DFT results

PBEsol run on monoclinic CoMnS3 (cobalt manganese sulfide) (P21/m, no. 11) finished: mean atomic volume = 14.4 Å³ per atom
HSE06 run on monoclinic CoAgCs2I4Cl2 (C2/m, no. 12) finished: mean atomic volume = 38.2 Å³ per atom
PBEsol run on LaPt2Ni3 (P6/mmm) finished: mean atomic volume = 15.8 Å³ per atom
MACE-MPA-0 (machine-learned potential) run on tetragonal CdLiPSe4 (I-4, no. 82) finished: mean atomic volume = 28.4 Å³ per atom